Relaxed structures from a DFT study of a W vacancy near the interface of amorphous HfO2 on monolayer WSe2

They can include metastable forms and reference structures, such as a clean host or a free molecule. Learned potentials proposed many of the starting structures, and made any amorphous part.

A periodic cell (H8Hf50O104Se32W15, charge -4, net moment 2 μB), relaxed in HSE06+D3(BJ):
209
Lattice="13.1978 0 0 0 11.4296 0 0 0 20.1295" pbc="T T T"
Se 8.884 0.774 1.487
Se 10.493 3.6 1.494
Se 5.364 6.388 1.543
Se 8.724 6.405 1.461
Se 12.074 6.459 1.548
Se 12.143 0.744 1.568
Se 3.726 3.534 1.6
Se 7.069 3.474 1.566
Se 0.522 3.591 1.582
Se 2.119 6.456 1.617
Se 0.495 9.312 1.599
Se 3.721 9.345 1.641
Se 10.373 9.32 1.571
Se 7.07 9.375 1.557
Se 2.155 0.706 1.657
Se 5.451 0.696 1.663
W 8.879 2.644 3.146
W 7.092 5.45 3.136
W 10.41 5.494 3.148
W 8.694 8.265 3.142
W 12.068 2.653 3.215
W 3.751 5.443 3.229
W 0.467 5.489 3.236
W 5.383 8.317 3.171
W 12.028 8.347 3.213
W 10.464 11.267 3.18
W 2.116 2.624 3.283
W 5.34 2.638 3.254
W 2.119 8.355 3.275
W 0.505 11.204 3.283
W 3.757 11.186 3.324
Se 7.091 9.311 4.714
Se 8.774 0.775 4.758
Se 7.152 3.533 4.763
Se 10.419 3.632 4.839
Se 5.456 6.415 4.793
Se 8.727 6.394 4.794
Se 10.309 9.317 4.798
Se 12.041 0.756 4.891
Se 0.46 3.606 4.909
Se 3.736 3.59 4.921
Se 2.109 6.428 4.878
Se 11.995 6.452 4.862
Se 0.447 9.28 4.913
Se 3.815 9.257 4.916
Se 2.127 0.722 4.961
Se 5.51 0.769 4.984
H 3.062 5.921 6.906
H 5.966 6.547 7.012
O 5.446 3.455 7.248
H 8.45 7.17 7.236
H 0.373 0.313 7.488
O 3.548 6.086 7.726
O 0.134 10.84 7.742
O 0.946 2.057 7.781
O 10.928 2.566 7.785
Hf 5.929 1.66 7.859
O 6.184 6.266 7.917
O 8.389 7.749 8.007
O 2.792 9.371 8.232
O 4.014 0.949 8.301
O 7.933 1.332 8.402
Hf 12.663 3.104 8.594
O 13.065 4.992 8.562
O 1.032 7.637 8.569
Hf 5.013 4.665 8.727
O 11.924 8.614 8.928
O 6.008 11.12 8.898
O 10.663 6.374 9.041
Hf 2.396 1.876 9.088
Hf 2.995 7.489 9.103
Hf 0.662 9.618 9.105
O 3.176 3.781 9.165
Hf 9.848 2.023 9.259
Hf 9.992 8.236 9.315
O 5.006 8.521 9.328
Hf 4.074 10.469 9.292
Hf 6.818 7.474 9.479
O 5.836 2.868 9.63
O 8.736 3.738 9.595
Hf 12.721 6.665 9.572
O 9.816 11.231 9.654
O 2.107 11.389 9.848
O 8.098 9.198 9.881
Hf 7.75 11.236 9.858
O 11.782 1.328 10.093
O 0.839 2.894 10.22
O 6.49 5.462 10.227
O 4.105 6.074 10.208
O 11.258 3.611 10.336
Hf 9.895 5.157 10.594
O 1.65 6.208 10.622
O 2.235 9.02 10.65
O 8.797 7.032 10.728
O 13.015 10.55 10.903
O 8.32 1.444 11.045
Hf 7.235 3.292 10.995
Hf 2.353 4.32 11.008
O 3.183 2.122 11.137
O 13.114 7.985 11.207
O 10.478 9.013 11.224
Hf 11.137 11.145 11.211
O 11.538 6.051 11.4
O 4.325 10.735 11.355
O 6.383 7.84 11.594
Hf 12.617 2.622 11.742
O 7.052 10.493 11.712
Hf 5.232 6.063 11.91
Hf 1.631 10.927 11.857
O 8.8 4.339 12.104
Hf 1.732 7.699 12.143
Hf 8.451 8.768 12.082
O 6.257 1.873 12.319
Hf 4.359 1.231 12.424
O 0.856 4.156 12.374
O 3.749 4.689 12.376
O 11.166 1.281 12.534
O 6.282 4.401 12.55
O 3.822 7.795 12.514
O 0.691 1.183 12.646
Hf 11.71 7.619 12.679
Hf 5.296 9.36 12.658
O 9.325 10.632 12.94
Hf 7.596 0.493 13.182
O 1.339 9.422 13.183
O 2.897 0.133 13.331
O 11.735 3.669 13.282
O 0.443 6.938 13.526
O 9.752 8.046 13.527
O 7.173 8.923 13.729
O 5.559 11.255 13.678
O 8.581 2.214 13.782
O 11.977 9.379 13.825
Hf 7.844 4.204 13.929
O 3.66 2.44 13.974
Hf 13.17 4.972 14.096
O 11.409 6.153 14.149
O 5.272 6.296 14.079
Hf 10.545 2.339 14.196
O 7.973 6.199 14.157
Hf 4.318 4.31 14.401
Hf 1.831 1.499 14.459
O 2.746 5.542 14.598
O 4.858 8.967 14.676
O 0.596 3.038 14.806
Hf 10.266 9.927 14.8
O 10.695 0.502 15.012
O 6.254 3.804 15.088
O 9.57 4.214 15.143
O 7.6 0.08 15.175
Hf 9.741 6.453 15.204
Hf 3.552 7.242 15.249
Hf 6.652 7.564 15.166
Hf 0.371 9.315 15.194
O 1.176 11.23 15.451
O 2.204 8.613 15.734
Hf 5.59 10.729 15.688
O 10.166 8.271 16.02
O 11.426 2.585 16.081
O 13.12 5.1 16.095
O 11.941 10.092 16.285
O 2.246 2.066 16.448
O 5.211 7.062 16.442
O 4.215 3.937 16.505
O 7.955 6.834 16.502
O 13.165 7.776 16.61
O 6.629 9.395 16.721
O 6.017 1.114 16.829
O 9.526 10.645 16.817
O 8.075 2.822 16.925
Hf 0.184 3.176 16.889
O 3.967 11.096 16.875
Hf 11.393 0.547 17.016
Hf 8.181 0.738 17.102
Hf 6.151 3.359 17.104
O 10.211 5.773 17.087
O 2.974 6.524 17.057
Hf 10.05 3.692 17.263
Hf 1.925 0.126 17.412
O 0.033 1.167 17.563
Hf 12.387 6.129 17.8
Hf 1.715 7.928 17.809
O 9.925 1.607 17.898
Hf 10.56 9.005 17.898
Hf 3.158 3.116 18.067
O 11.876 4.08 18.121
O 6.422 5.11 18.052
O 1.403 9.874 18.17
O 1.365 3.76 18.324
Hf 4.702 6.42 18.262
Hf 8.087 6.412 18.398
Hf 5.009 0.542 18.636
O 8.767 8.405 18.645
O 5.141 2.631 18.695
O 7.277 11.428 18.707
O 3.034 1.159 18.797
O 0.775 6.567 18.843
O 11.342 7.505 18.766
O 11.348 10.713 18.753
O 8.964 4.557 18.92
O 6.397 7.434 18.926
Hf 6.924 9.406 18.892
O 3.578 8.005 18.957
O 3.553 4.94 19.134
H 4.022 8.847 19.224
O 5.091 10.073 19.198
H 2.651 5.268 19.294
H 8.525 4.008 19.582
H 11.459 11.033 19.655

A periodic cell (H8Hf50O104Se32W15, charge -4), relaxed in HSE06+D3(BJ):
209
Lattice="13.1978 0 0 0 11.4296 0 0 0 20.1295" pbc="T T T"
Se 7.081 3.549 1.53
Se 10.489 3.617 1.52
Se 5.357 6.393 1.533
Se 8.747 6.418 1.462
Se 7.052 9.319 1.528
Se 5.482 0.703 1.625
Se 8.841 0.795 1.582
Se 12.161 0.778 1.575
Se 3.771 3.528 1.614
Se 0.534 3.624 1.589
Se 2.127 6.474 1.616
Se 12.078 6.503 1.554
Se 0.487 9.337 1.603
Se 3.712 9.371 1.627
Se 10.333 9.393 1.618
Se 2.172 0.729 1.659
W 7.099 5.476 3.135
W 5.456 2.678 3.244
W 8.811 2.732 3.167
W 12.093 2.674 3.228
W 0.474 5.526 3.24
W 3.758 5.452 3.225
W 10.434 5.521 3.157
W 5.368 8.324 3.151
W 8.65 8.265 3.151
W 12.022 8.387 3.224
W 10.461 11.387 3.217
W 2.136 2.643 3.282
W 2.122 8.379 3.271
W 0.522 11.225 3.287
W 3.792 11.207 3.308
Se 7.074 9.327 4.662
Se 8.821 0.847 4.816
Se 7.152 3.62 4.811
Se 10.426 3.66 4.841
Se 5.45 6.435 4.789
Se 8.742 6.405 4.801
Se 10.274 9.373 4.792
Se 12.091 0.796 4.915
Se 0.485 3.64 4.912
Se 3.787 3.585 4.898
Se 2.125 6.45 4.877
Se 12.003 6.491 4.872
Se 0.453 9.305 4.917
Se 3.819 9.288 4.907
Se 2.165 0.741 4.951
Se 5.564 0.775 4.992
H 3.065 5.913 6.902
H 5.951 6.536 7.011
H 8.458 7.144 7.245
O 5.448 3.443 7.251
H 0.37 0.308 7.499
O 3.545 6.075 7.726
O 0.131 10.833 7.746
Hf 5.921 1.641 7.845
O 0.94 2.046 7.78
O 10.924 2.555 7.785
O 6.178 6.255 7.914
O 8.385 7.74 8.002
O 2.788 9.359 8.23
O 4.008 0.936 8.299
O 7.926 1.321 8.401
Hf 12.658 3.097 8.592
O 13.06 4.984 8.558
O 1.027 7.629 8.567
Hf 5.01 4.652 8.728
O 11.919 8.605 8.927
O 6.002 11.104 8.894
O 10.657 6.366 9.039
Hf 2.391 1.866 9.087
Hf 2.988 7.477 9.101
Hf 0.656 9.608 9.107
O 3.171 3.769 9.161
Hf 9.842 2.013 9.255
Hf 9.988 8.228 9.314
O 4.999 8.505 9.328
Hf 4.067 10.457 9.292
Hf 6.814 7.464 9.477
O 5.829 2.858 9.633
O 8.731 3.728 9.592
Hf 12.716 6.656 9.571
O 9.809 11.221 9.653
O 2.102 11.379 9.848
O 8.092 9.189 9.878
Hf 7.743 11.227 9.857
O 11.774 1.32 10.094
O 0.834 2.887 10.218
O 6.483 5.458 10.224
O 4.091 6.054 10.211
O 11.256 3.605 10.334
Hf 9.89 5.147 10.592
O 1.641 6.2 10.62
O 2.232 9.012 10.648
O 8.792 7.023 10.725
O 13.009 10.543 10.904
O 8.315 1.435 11.043
Hf 7.23 3.28 10.991
Hf 2.352 4.314 11.004
O 3.177 2.113 11.136
O 13.11 7.979 11.205
O 10.473 9.004 11.222
Hf 11.13 11.139 11.211
O 11.533 6.045 11.397
O 4.323 10.727 11.355
O 6.379 7.831 11.593
Hf 12.613 2.615 11.741
O 7.048 10.484 11.712
Hf 5.227 6.054 11.907
Hf 1.624 10.921 11.857
O 8.798 4.329 12.101
Hf 1.728 7.691 12.141
Hf 8.447 8.759 12.08
O 6.254 1.864 12.321
Hf 4.355 1.223 12.422
O 0.854 4.15 12.372
O 3.745 4.678 12.377
O 11.163 1.274 12.535
O 6.28 4.393 12.545
O 3.817 7.787 12.513
O 0.686 1.176 12.646
Hf 11.706 7.612 12.676
Hf 5.292 9.353 12.657
O 9.322 10.625 12.94
Hf 7.592 0.485 13.183
O 1.335 9.415 13.182
O 2.893 0.126 13.329
O 11.733 3.662 13.282
O 0.439 6.932 13.525
O 9.748 8.037 13.525
O 7.171 8.916 13.727
O 5.553 11.248 13.68
O 8.578 2.206 13.78
O 11.973 9.373 13.822
Hf 7.84 4.194 13.925
O 3.657 2.43 13.975
Hf 13.169 4.965 14.094
O 11.406 6.146 14.147
O 5.267 6.286 14.077
Hf 10.542 2.332 14.196
O 7.969 6.189 14.15
Hf 4.312 4.301 14.401
Hf 1.828 1.492 14.459
O 2.741 5.536 14.598
O 4.856 8.959 14.675
O 0.594 3.031 14.805
Hf 10.264 9.92 14.799
O 10.687 0.496 15.014
O 6.25 3.792 15.084
O 9.567 4.208 15.142
O 7.594 0.077 15.179
Hf 9.737 6.445 15.199
Hf 3.549 7.236 15.248
Hf 6.646 7.551 15.155
Hf 0.368 9.308 15.191
O 1.174 11.222 15.45
O 2.201 8.607 15.735
Hf 5.581 10.729 15.691
O 10.168 8.263 16.017
O 11.423 2.578 16.081
O 13.117 5.094 16.093
O 11.939 10.086 16.281
O 2.243 2.059 16.449
O 5.209 7.058 16.44
O 4.213 3.931 16.504
O 7.953 6.834 16.493
O 13.163 7.772 16.611
O 6.627 9.391 16.718
O 6.017 1.104 16.845
O 9.525 10.636 16.822
O 8.074 2.815 16.924
Hf 0.183 3.168 16.888
O 3.96 11.09 16.87
Hf 11.391 0.541 17.018
Hf 8.181 0.732 17.106
Hf 6.15 3.349 17.1
O 10.2 5.769 17.088
O 2.972 6.518 17.057
Hf 10.048 3.685 17.263
Hf 1.932 0.117 17.41
O 0.031 1.16 17.562
Hf 12.387 6.122 17.8
Hf 1.715 7.923 17.809
O 9.925 1.601 17.902
Hf 10.564 8.996 17.894
O 6.426 5.102 18.041
Hf 3.157 3.111 18.068
O 11.874 4.076 18.119
O 1.405 9.868 18.175
O 1.362 3.755 18.323
Hf 4.703 6.409 18.259
Hf 8.093 6.402 18.386
O 8.77 8.394 18.639
Hf 5.013 0.545 18.667
O 5.141 2.636 18.696
O 7.289 11.419 18.715
O 3.036 1.154 18.799
O 0.774 6.561 18.842
O 11.341 7.497 18.768
O 11.348 10.703 18.754
O 8.967 4.551 18.921
O 6.401 7.422 18.916
Hf 6.924 9.395 18.852
O 3.58 7.996 18.955
O 3.549 4.934 19.134
H 4.026 8.838 19.218
O 5.095 10.064 19.187
H 2.647 5.263 19.291
H 8.531 4.006 19.589
H 11.514 10.998 19.656

A periodic cell (H16Hf100O208Se64W31, charge +1, net moment 1 μB), relaxed in HSE06+D3(BJ):
419
Lattice="13.1978 11.4296 0 -13.1978 11.4296 0 0 0 20.1295" pbc="T T T"
Se -2.76 3.593 1.505
Se 12.082 12.162 1.53
Se -6.169 14.936 1.544
Se -4.493 17.779 1.508
Se 3.714 3.502 1.606
Se 0.467 3.562 1.586
Se -4.499 6.428 1.553
Se -1.172 6.428 1.587
Se 2.082 6.436 1.609
Se 5.339 6.362 1.559
Se -9.488 9.297 1.613
Se -6.136 9.28 1.583
Se -2.826 9.272 1.586
Se 0.464 9.275 1.623
Se 7.088 9.261 1.578
Se 10.348 9.281 1.558
Se -11.103 12.101 1.618
Se -7.822 12.124 1.611
Se -4.482 12.102 1.557
Se -1.19 12.111 1.611
Se 8.794 12.175 1.569
Se -2.817 14.945 1.554
Se 7.007 14.938 1.59
Se 0.435 14.97 1.6
Se 3.675 14.973 1.628
Se -1.192 17.829 1.557
Se 5.347 17.832 1.58
Se 2.07 17.852 1.606
Se 0.449 20.696 1.58
Se 3.743 9.341 1.69
Se 2.05 12.128 1.657
Se 5.377 12.134 1.752
W -1.198 2.604 3.227
W 3.704 5.419 3.232
W -6.154 5.458 3.194
W -2.84 5.46 3.202
W 0.443 5.462 3.248
W 8.679 8.232 3.153
W -7.82 8.331 3.21
W -4.488 8.319 3.221
W 5.413 8.25 3.224
W -6.135 11.181 3.228
W -2.855 11.167 3.246
W 10.47 11.233 3.186
W -7.809 14.03 3.244
W -4.49 14.013 3.194
W 8.817 14.106 3.166
W -6.154 16.856 3.17
W -2.849 16.865 3.19
W 0.412 16.888 3.241
W 3.703 16.891 3.249
W -1.209 19.735 3.212
W 2.081 2.574 3.263
W -1.197 8.317 3.256
W 2.097 8.323 3.292
W -12.759 11.161 3.258
W -9.459 11.166 3.281
W 0.426 11.162 3.306
W -1.214 14.02 3.255
W 2.053 14.031 3.301
W 5.294 14.083 3.307
W 2.08 19.76 3.258
W 3.677 11.256 3.35
Se 8.637 12.098 4.621
Se 5.386 6.338 4.826
Se -4.504 6.4 4.845
Se 7.027 9.226 4.785
Se 10.293 9.286 4.816
Se -6.118 14.979 4.84
Se 7.094 14.972 4.833
Se -4.511 17.795 4.831
Se 5.394 17.849 4.83
Se 3.721 3.528 4.9
Se -2.823 3.579 4.888
Se 0.436 3.559 4.9
Se -1.216 6.404 4.899
Se 2.081 6.394 4.904
Se 0.436 9.247 4.948
Se -9.447 9.252 4.915
Se -6.152 9.266 4.867
Se -2.859 9.262 4.904
Se 3.797 9.267 4.924
Se -11.115 12.105 4.93
Se -7.771 12.138 4.908
Se -4.499 12.137 4.885
Se -1.239 12.128 4.929
Se 12.012 12.15 4.918
Se -2.877 14.985 4.872
Se 0.394 15.009 4.924
Se 3.668 15.038 4.949
Se -1.242 17.842 4.882
Se 2.048 17.852 4.891
Se 0.413 20.681 4.906
Se 2.023 12.149 4.997
Se 5.357 12.243 5.002
H -7.379 6.636 7.057
H 5.797 6.734 7.072
H 2.787 5.643 7.278
H -4.711 6.989 7.34
O -7.719 14.88 7.255
O 5.446 14.887 7.252
H 2.775 17.076 7.262
H -4.704 18.469 7.349
H 0.396 0.342 7.547
H 0.366 11.777 7.564
O 3.535 6.09 7.686
O 0.137 10.846 7.7
O 3.526 17.502 7.685
O 0.161 22.268 7.671
O 0.944 2.068 7.764
O -2.245 2.538 7.781
O 0.953 13.529 7.766
O -2.204 13.92 7.825
O -7.063 6.29 7.899
O 6.123 6.352 7.893
O -4.805 7.697 7.985
O 8.412 7.73 8.012
Hf 5.935 13.143 8.032
Hf -7.227 13.176 8.105
O -10.375 9.403 8.184
O 2.829 9.371 8.183
O -9.166 12.41 8.268
O 4.006 12.392 8.281
O -5.223 12.785 8.449
O 7.947 12.771 8.403
O -0.116 5.013 8.489
O 1.043 7.661 8.545
O -0.093 16.481 8.468
Hf -0.523 3.129 8.614
Hf -0.503 14.612 8.615
O 1.06 19.096 8.552
Hf 5.006 4.726 8.717
Hf 4.995 16.125 8.745
O -1.265 8.615 8.897
O 6.013 11.139 8.925
O -7.163 11.167 8.93
O -1.25 20.058 8.914
O -2.525 6.373 9.016
O -2.51 17.818 9.036
O 3.182 3.802 9.112
Hf 2.991 7.521 9.12
Hf 0.637 9.634 9.112
Hf -10.797 13.328 9.083
Hf 2.395 13.323 9.089
Hf 3.027 18.969 9.094
Hf 0.676 21.073 9.093
O 3.163 15.245 9.176
Hf -3.195 8.235 9.301
O -8.166 8.571 9.278
Hf -9.11 10.498 9.275
Hf 4.065 10.478 9.28
Hf -3.274 13.442 9.347
Hf 9.895 13.458 9.304
Hf -3.181 19.68 9.336
O 4.998 8.519 9.351
Hf -0.465 6.67 9.55
Hf -6.381 7.472 9.476
Hf 6.834 7.501 9.499
O -4.419 15.168 9.613
O 8.759 15.17 9.586
Hf -0.45 18.122 9.558
O -3.335 11.203 9.715
O 9.852 11.238 9.674
O 5.804 14.305 9.674
O -7.371 14.362 9.698
O -5.093 9.182 9.826
O -11.083 11.403 9.817
O 2.094 11.397 9.799
O 8.124 9.206 9.871
Hf -5.386 11.214 9.868
Hf 7.786 11.237 9.866
O -1.397 1.345 10.141
O 0.86 2.935 10.218
O 4.064 6.019 10.223
O 0.817 14.321 10.233
O -6.711 16.946 10.176
O 6.513 16.854 10.201
O 4.187 17.594 10.168
O -1.914 3.626 10.324
O -1.488 12.754 10.31
O -1.89 15.069 10.311
Hf -3.288 5.168 10.582
O 1.638 6.238 10.603
O 2.251 9.034 10.61
Hf -3.266 16.611 10.6
O 1.691 17.635 10.608
O 2.271 20.452 10.615
O -4.404 7.021 10.709
O -4.377 18.473 10.744
O -0.156 10.571 10.914
O -0.145 21.994 10.9
Hf 2.386 4.358 10.995
O 8.354 12.883 11.043
Hf -5.885 14.74 11.029
Hf 7.272 14.756 11.006
Hf 2.319 15.736 11.04
O -4.822 12.868 11.085
O 3.165 13.538 11.127
O -9.996 13.576 11.106
O -0.08 8.011 11.182
O -2.713 8.968 11.206
Hf 11.171 11.15 11.25
O -0.052 19.426 11.193
O -2.69 20.434 11.233
O -8.884 10.762 11.338
O 4.289 10.761 11.345
O -1.638 6.065 11.375
Hf -2.055 11.084 11.357
O -1.62 17.496 11.394
O -6.803 7.84 11.556
O 6.389 7.851 11.595
O -6.112 10.486 11.68
O 7.065 10.502 11.694
Hf -0.541 2.654 11.773
Hf -11.522 10.95 11.842
Hf 1.68 10.996 11.825
Hf -0.597 14.033 11.813
Hf 5.229 6.067 11.899
Hf 5.245 17.496 11.895
O -4.37 4.329 12.097
Hf 1.714 7.731 12.118
Hf -4.735 8.732 12.057
Hf 8.462 8.779 12.09
O -4.35 15.776 12.114
Hf 1.75 19.133 12.126
O -6.918 13.323 12.284
O 6.289 13.326 12.305
O 0.895 4.216 12.382
O 3.767 4.684 12.398
Hf -8.823 12.707 12.411
Hf 4.385 12.699 12.418
O 0.841 15.604 12.396
O 3.757 16.137 12.355
O 3.811 7.806 12.469
O -6.856 15.874 12.509
O 3.844 19.233 12.475
Hf -7.901 9.363 12.594
Hf 5.275 9.375 12.609
O 11.222 12.716 12.592
O 6.306 15.845 12.551
O 0.736 1.217 12.652
Hf -1.494 7.629 12.653
O 0.745 12.652 12.653
Hf -1.476 19.074 12.662
O -1.941 12.63 12.779
O -3.821 10.649 12.88
O 9.357 10.649 12.908
Hf -5.565 11.943 13.115
Hf 7.635 11.94 13.15
O 1.353 9.49 13.159
O 1.385 20.871 13.169
O -1.39 3.687 13.331
O -10.265 11.591 13.328
O 2.934 11.596 13.341
O -1.479 15.116 13.313
O -3.446 8.027 13.496
O 0.455 18.418 13.547
O -3.445 19.509 13.548
O 0.447 7.051 13.571
O -7.597 11.285 13.609
O 5.584 11.285 13.628
O -6.025 8.916 13.68
O 7.144 8.951 13.72
O -1.286 9.498 13.669
O -4.647 13.678 13.781
O 8.597 13.655 13.786
O -1.211 20.867 13.757
Hf 7.863 15.627 13.925
Hf -5.351 15.657 13.927
O -9.522 13.89 13.98
O 3.683 13.906 13.966
Hf 0.046 5.021 14.136
O -5.19 6.194 14.104
O -1.746 6.168 14.144
O 5.224 6.298 14.066
Hf -0.041 16.434 14.105
O -1.789 17.622 14.149
O -5.226 17.653 14.125
O 5.279 17.738 14.056
Hf -2.63 2.366 14.21
Hf -2.687 13.807 14.273
Hf 4.269 4.342 14.427
Hf 4.332 15.775 14.401
Hf -11.34 12.944 14.454
Hf 1.867 12.971 14.451
O 2.682 5.581 14.61
O -8.338 8.985 14.62
O 4.798 8.998 14.637
O 2.773 17.011 14.611
Hf 10.305 9.946 14.783
Hf -2.953 10.014 14.777
O 0.626 14.51 14.826
O 0.679 3.105 14.854
Hf 0.345 9.428 15.044
O -3.595 4.224 15.145
Hf -6.524 7.529 15.075
Hf 6.606 7.547 15.078
O -5.511 11.348 15.1
O 10.534 11.98 15.105
O -6.967 15.277 15.058
O 6.273 15.279 15.098
Hf 0.398 20.759 15.137
Hf -3.429 6.47 15.156
O 7.643 11.455 15.152
O -3.6 15.684 15.151
Hf -3.465 17.909 15.188
Hf 3.48 7.287 15.251
O -3.012 12.064 15.325
Hf 3.564 18.712 15.256
O -11.981 11.233 15.445
O 1.227 11.246 15.441
Hf -7.557 10.725 15.551
Hf 5.602 10.758 15.59
O 2.023 8.572 15.779
O 2.221 20.092 15.782
O -3.017 8.335 15.932
O -1.264 10.321 16.012
O -2.971 19.714 16.011
O -1.716 2.592 16.1
O -1.727 14.006 16.125
O -0.083 16.566 16.112
O -0.056 5.167 16.166
O -1.227 21.582 16.179
O -5.217 6.85 16.437
O 7.926 6.936 16.443
O -7.949 7.097 16.414
O 5.166 7.112 16.407
O 2.29 2.057 16.474
O 4.225 3.97 16.533
O 2.265 13.512 16.467
O 4.239 15.389 16.514
O -6.499 9.356 16.593
O -7.115 12.558 16.64
O 6.607 9.406 16.673
O 6.038 12.56 16.733
O -0.018 19.273 16.664
O -9.16 11.065 16.814
O 3.989 11.094 16.843
Hf 0.224 3.2 16.911
O -0.34 8.009 16.873
Hf -4.883 12.19 16.926
O -5.066 14.268 16.869
O 8.107 14.271 16.939
Hf 0.211 14.637 16.892
O 9.564 10.632 16.974
Hf 11.413 11.981 17.043
Hf 8.222 12.186 17.041
Hf -7.006 14.781 17.044
O -2.994 5.802 17.09
O 2.928 6.592 17.079
Hf 6.179 14.821 17.095
O -3.113 17.251 17.147
O 3.016 18.009 17.085
O -3.574 10.581 17.184
Hf -1.817 11.988 17.158
Hf -3.121 3.69 17.251
Hf -3.111 15.149 17.301
Hf -11.249 11.558 17.397
Hf 1.925 11.589 17.41
O 0.074 1.163 17.577
O 0.067 12.613 17.606
Hf 1.648 7.995 17.842
Hf -2.372 8.882 17.793
Hf -0.749 17.614 17.83
Hf 1.761 19.428 17.826
Hf -0.839 6.093 17.917
O 9.954 13.051 17.932
Hf -2.609 20.408 17.875
O -3.24 13.101 18.017
O -6.753 16.553 17.991
Hf 3.208 3.084 18.074
Hf 3.192 14.567 18.063
O -1.301 15.578 18.143
O 6.474 16.56 18.059
O -1.314 4.069 18.175
Hf 4.695 6.442 18.208
Hf 4.779 17.901 18.233
Hf -4.996 6.43 18.312
O 1.382 9.948 18.307
O 1.405 15.221 18.341
Hf -5.079 17.823 18.29
O 1.39 21.361 18.29
O 1.414 3.728 18.378
Hf -8.102 11.911 18.414
Hf -6.087 9.424 18.539
O -5.876 11.474 18.535
Hf 5.027 11.948 18.482
O -4.311 8.363 18.612
O 7.286 11.442 18.641
O -7.972 13.988 18.647
O 8.784 8.386 18.672
Hf 6.935 9.391 18.659
O -1.432 10.516 18.706
O 5.189 14.023 18.687
O 11.562 10.619 18.759
O -10.074 12.534 18.784
O 3.071 12.587 18.799
O -1.836 18.932 18.831
O -4.184 4.565 18.95
O 0.785 6.597 18.894
O -1.951 7.37 18.943
O 6.397 7.437 18.922
O -6.697 7.486 18.919
H -0.481 10.392 18.872
O 0.828 18.057 18.878
O 3.56 8.027 18.982
O -4.248 15.975 18.96
O 3.671 19.5 18.967
H -0.706 21.888 18.977
O 3.603 4.941 19.147
O 3.634 16.402 19.149
H 2.681 5.246 19.227
H -9.015 8.899 19.165
H 4.032 8.864 19.209
O -7.901 10.083 19.182
O 5.159 10.103 19.232
H 2.722 16.736 19.222
H -4.792 15.387 19.492
H 8.428 15.42 19.45
